According to HSE06-D3(BJ)//r2SCAN+rVV10 with a ωB97M-V cluster correction, the etch step (*O)3Si(NH2) + HCl(g) → (*O)3SiCl + NH3(g) (HCl replacing NH2) on α-cristobalite SiO2(101) surface with 4.9 NH2 groups per nm² (lateral cell size: 1.63 nm²) (remark: not checked against measurements; a proton is already shared or passed in the adsorbed state; the surface is metastable, as it has a lower form) has a ΔE_ads prior to reaction (< 0 when bound) of -0.63 eV. At the HSE06-D3(BJ)//r2SCAN+rVV10 level, the reaction SiH4(g) → SiH3* + H* (dissociative adsorption) at the two atoms of one dimer (bare Ge and bare Ge) on clean Si(001)-2×1, with its top three layers of Ge (2.36 nm² cell) (remark: not checked against measurements) shows an adsorption energy of the reactant before it reacts (negative values mean binding) of -0.53 eV and an energy of the product relative to the separated reactants of -1.58 eV. At the rev-vdW-DF2//r2SCAN+rVV10 level, the ligand transfer F* + GaCl3 → Cl* + GaFCl2, which hands Cl to a top Al atom (originally bonded to 3 O and 3 F) on fluorinated α-Al2O3(0001), with 15.3 F per nm² (1.37 nm² cell) (remark: not checked against measurements) shows a ΔE_ads before reaction (negative if bound) of -0.32 eV and an overall reaction energy for the lowest-energy surface structure found, separated reactants to separated products of 1.44 eV. At the HSE06-D3(BJ)//r2SCAN+rVV10 level, the ligand transfer F* + AlCl3 → Cl* + AlFCl2, which hands Cl to a top Ga atom (originally bonded to 5 F) on GaF3(01-12) at its fivefold site (in-plane supercell area: 2.01 nm2) (remark: not checked against measurements) shows a ΔE_ads before reaction (negative if bound) of -2.33 eV. At the HSE06-D3(BJ)//r2SCAN+rVV10 level, the reaction GeH3CH3(g) → GeH2CH3* + H* (dissociative adsorption; GeH2CH3 goes to the Si rest atom and H to the Si adatom) at an adatom and the nearest rest atom (bare Si and bare Si) on unpassivated Si(111)-2×2 surface with silicon adatoms (1.54 nm² simulation cell) (remark: not checked against measurements) shows an adsorption energy of the reactant before it reacts (negative values mean binding) of -0.48 eV and an energy of the product relative to the separated reactants of -2.36 eV. According to rev-vdW-DF2//r2SCAN+rVV10, the etch step *Al + *NH2 + HCl(g) → *Al-Cl + NH3(g) (HCl turning NH2 into NH3; once the site has reacted with 1 HCl) on AlN(10-10) with coadsorbed NH2 (one on each surface Al) and H (one on each surface N) (lateral cell size: 0.93 nm²) (remark: not checked against measurements) has a ΔE_ads prior to reaction (< 0 when bound) of -0.31 eV. At the RPBE//r2SCAN+rVV10 level, the ligand transfer F* + Al(C2H5)3 → C2H5* + AlF(C2H5)2, which hands C2H5 to a top Sc atom (originally bonded to 5 F) on ScF3(100) at its fivefold site (in-plane supercell area: 1.62 nm2) (remark: not checked against measurements) shows a ΔE_ads before reaction (negative if bound) of -0.36 eV, a reaction energy to the adsorbed products, referenced to the separated reactants, excluding desorption of 0.86 eV and an overall reaction energy for the lowest-energy surface structure found, separated reactants to separated products of 1.09 eV. At the rev-vdW-DF2//r2SCAN+rVV10 level, the reaction Si3H8(g) → SiH(SiH3)2* + H* (dissociative adsorption) at the two atoms of one dimer (bare Ge and bare Ge) on chlorine-passivated (2×1) reconstruction of the germanium (001) surface, outside the reaction site (2.56 nm² simulation cell) (remark: not checked against measurements) shows an adsorption energy of the reactant before it reacts (negative values mean binding) of -0.82 eV and an energy of the product relative to the separated reactants of -1.45 eV. At the ωB97M-V//r2SCAN+rVV10 level, the reaction Ni(CO)4 → Ni(CO)3* + CO (neutral ligand's displacement) on hydroxylated (-111) surface of monoclinic HfO2, bearing 2.3 terminal and 2.3 bridging OH groups per square nanometre (1.31 nm² simulation cell) (remark: not checked against measurements) shows an adsorption energy of the reactant before it reacts (negative values mean binding) of -0.81 eV, a reaction energy after desorption of the gaseous product, relative to the separated reactants of 0.08 eV, a ΔE_rxn from the separated reactants to the separated products, at the most favourable site found of -0.01 eV, a reaction energy to the adsorbed product state, referenced to the separated reactants, before desorption of -0.43 eV and an energy needed to release the adsorbed product into the gas phase of 0.51 eV. According to r2SCAN+rVV10, the reaction Ga(CH3)3(g) → Ga(CH3)2* + CH3* (dissociative adsorption; Ga(CH3)2 goes to the N atom and CH3 to the In atom) at two top atoms that face each other across a trough (bare In and bare N) on clean InN(10-10) surface (1.61 nm² simulation cell) (remark: not checked against measurements) has an adsorption energy of the reactant before it reacts (negative values mean binding) of -1.94 eV and an energy of the product relative to the separated reactants of -2.13 eV. According to HSE06-D3(BJ)//r2SCAN+rVV10, the reaction O-H* + SiH3(NiPr2) → O-SiH3* + HNiPr2 (first ligand exchange) on OH- and H-covered GaAs(110), each outermost Ga bearing one OH and each outermost As one H (1.35 nm² simulation cell) (remark: not checked against measurements) has an adsorption energy of the reactant before it reacts (negative values mean binding) of -0.71 eV, a reaction energy after desorption of the gaseous product, relative to the separated reactants of -0.87 eV, a reaction energy to the adsorbed product state, referenced to the separated reactants, before desorption of -1.39 eV and an energy needed to release the adsorbed product into the gas phase of 0.52 eV. At the r2SCAN+rVV10 level, the reaction O-In(acac)2* + H2O → O-In(OH)(acac)* + Hacac (co-reactant's ligand exchange; following O-H* + In(acac)3 → O-In(acac)2* + Hacac; the grafted In is bonded to one O and two OH of the surface) on OH-terminated β-Ga2O3(010) with 5.8 terminal OH/nm² plus 5.8 bridging OH/nm² (1.37 nm² simulation cell) (remark: not checked against measurements; the reference surface relaxed to a lower form) shows an adsorption energy of the reactant before it reacts (negative values mean binding) of -1.04 eV, a reaction energy after desorption of the gaseous product, relative to the separated reactants of 0.63 eV, a ΔE_rxn from the separated reactants to the separated products, at the most favourable site found of 0.14 eV, a reaction energy to the adsorbed product state, referenced to the separated reactants, before desorption of 0.36 eV and an energy needed to release the adsorbed product into the gas phase of 0.27 eV. According to HSE06-D3(BJ)//r2SCAN+rVV10, the ligand transfer F* + Si(CH3)4 → CH3* + SiF(CH3)3, which hands CH3 to a top Zr atom (originally bonded to 6 F) on glassy ZrF4 (in-plane supercell area: 1.39 nm2) (remark: not checked against measurements; one site of one small amorphous model) has a ΔE_ads before reaction (negative if bound) of -0.55 eV, a ΔEr from isolated reactants to desorbed products of 0.79 eV, a reaction energy to the adsorbed products, referenced to the separated reactants, excluding desorption of -0.14 eV and an energy of the desorbed gaseous product relative to its adsorbed state of 0.92 eV. At the HSE06-D3(BJ)//r2SCAN+rVV10 level, the etch step CH3F(g) → CH3 (near the surface, with no covalent bond to it) + F (on 2 Mo) (CH3F breaking its C-F bond) on single-layer MoS2 with 1 of every 16 top-layer S atoms removed (lateral cell size: 1.40 nm²) (remark: not checked against measurements) shows a ΔE_ads prior to reaction (< 0 when bound) of -0.24 eV and an E(product) − E(separated reactants) of 0.38 eV. According to HSE06-D3(BJ)//r2SCAN+rVV10, the reaction Sb(CH3)3(g) → Sb(CH3)2* + CH3* (dissociative adsorption; Sb(CH3)2 goes to the P atom and CH3 to the In atom) at two bonded surface atoms (bare In and bare P) on clean InP(110) surface (computational cell spanning 1.47 nm^2) (remark: not checked against measurements) has a ΔE_ads of the pre-reaction complex (negative when bound) of -1.36 eV and an energy of reaction from isolated reactants to product of -1.54 eV. According to HSE06-D3(BJ)//r2SCAN+rVV10, the etch step CF4(g) → CF3 (on 1 O) + F (on 1 Sn) (CF4 breaking its C-F bond) on pristine rutile SnO2(110) (lateral cell size: 1.29 nm²) (remark: not checked against measurements; sensitive to the slab's thickness) has a ΔE_ads prior to reaction (< 0 when bound) of -0.33 eV and an E(product) − E(separated reactants) of -1.89 eV. According to ωB97M-V//r2SCAN+rVV10 with a CCSD(T) cluster correction, the reaction H(g) + CH3* → CH2* + H2(g) (abstraction by a radical) at a surface C atom on otherwise H-terminated diamond (110) surface (H on an adjacent C, 1.07 nm² surface cell) (remark: not checked against measurements) has an adsorption energy of the reactant before it reacts (negative values mean binding) of 0.02 eV, a reaction energy after desorption of the gaseous product, relative to the separated reactants of -0.42 eV, a reaction energy to the adsorbed product state, referenced to the separated reactants, before desorption of -0.49 eV and an energy needed to release the adsorbed product into the gas phase of 0.07 eV. According to RPBE//r2SCAN+rVV10, the reaction N2H4 → NHNH2* + H* (dissociative adsorption) on bare ZrO2(-111) (monoclinic) (computational cell spanning 1.33 nm^2) (remark: not checked against measurements) has a ΔE_ads of the pre-reaction complex (negative when bound) of -0.84 eV, an energy of reaction from isolated reactants to product of -0.22 eV and a reaction energy referenced to the separated reactants, for the most favorable site found of -0.57 eV. At the ωB97M-V//r2SCAN+rVV10 level, the reaction H2S(g) → SH* + H* (dissociative adsorption; SH goes to the Ga atom and H to the Sb atom) at two bonded surface atoms (bare Ga and bare Sb) on clean GaSb(110) surface (1.58 nm² simulation cell) (remark: not checked against measurements) shows an adsorption energy of the reactant before it reacts (negative values mean binding) of -0.72 eV and an energy of the product relative to the separated reactants of -0.79 eV. According to HSE06-D3(BJ)//r2SCAN+rVV10, the reaction PH2C(CH3)3(g) → PHC(CH3)3* + H* (dissociative adsorption; PHC(CH3)3 goes to the In atom and H to the Sb atom) at two bonded surface atoms (bare In and bare Sb) on clean InSb(110) surface (1.80 nm² simulation cell) (remark: not checked against measurements) has an adsorption energy of the reactant before it reacts (negative values mean binding) of -1.26 eV and an energy of the product relative to the separated reactants of -0.52 eV. At the rev-vdW-DF2//r2SCAN+rVV10 level, the reaction O-H* + AlMe2(OiPr) → O-AlMe(OiPr)* + CH4 (first ligand exchange) on hydroxylated wurtzite ZnO(10-10), with 3.0 terminal OH, 3.0 bridging OH and 3.0 H2O per nm² (1.34 nm² cell) (remark: not checked against measurements) shows an adsorption energy of the reactant before it reacts (negative values mean binding) of -1.84 eV, a reaction energy after desorption of the gaseous product, relative to the separated reactants of -1.71 eV, a ΔE_rxn from the separated reactants to the separated products, at the most favourable site found of -3.10 eV, a reaction energy to the adsorbed product state, referenced to the separated reactants, before desorption of -1.92 eV and an energy needed to release the adsorbed product into the gas phase of 0.21 eV. At the rev-vdW-DF2//r2SCAN+rVV10 level, the reaction Cu(acac)2 → Cu(acac)* + acac* (dissociative adsorption) on bare Co(0001) (0.84 nm² cell) (remark: not checked against measurements; a bond of the adsorbed molecule has already changed) shows an adsorption energy of the reactant before it reacts (negative values mean binding) of -2.13 eV. According to rev-vdW-DF2//r2SCAN+rVV10, the etch step *GeF3 + HF(g) → *GeF3-F + H (on 1 O) (HF splitting its H-F bond; once the site has reacted with 3 HF) on bare rutile GeO2(110) (1.07 nm² cell) (remark: not checked against measurements; sensitive to the slab's thickness) has a ΔE_ads prior to reaction (< 0 when bound) of -0.45 eV and an E(product) − E(separated reactants) of -1.06 eV. At the r2SCAN+rVV10 level, the ligand transfer F* + B(CH3)3 → CH3* + BF(CH3)2, which hands CH3 to a top La atom (originally bonded to 9 F) on LaF3(0001) (in-plane supercell area: 1.33 nm2) (remark: not checked against measurements) shows a ΔE_ads before reaction (negative if bound) of -0.73 eV, a ΔEr from isolated reactants to desorbed products of 1.41 eV, a reaction energy to the adsorbed products, referenced to the separated reactants, excluding desorption of 0.85 eV and an energy of the desorbed gaseous product relative to its adsorbed state of 0.55 eV.